Computed values

| formula | system | theory | remark | effective activation Gibbs energy at 25 °C (maximum rise above the lowest preceding minimum, reactants included) [kJ/mol] | lg(k/s⁻¹) per bond from Eyring theory at 25 °C and c(preassociated etchant) = 1 mol/L |
|---|---|---|---|---|---|
| B-O bond of B(OH)F-OSi(OH)<sub>3</sub> (model cluster of borosilicate glass) cleaved in water by two HF units | 3 further explicit waters, etchant at 1 mol/L, its parts already together, associative path | ωB97M-V/C-PCM//B3LYP-D4 | this method missed its lab check; rough, as its top isn't a saddle; a lower path may exist | 49.2 | 4.2 |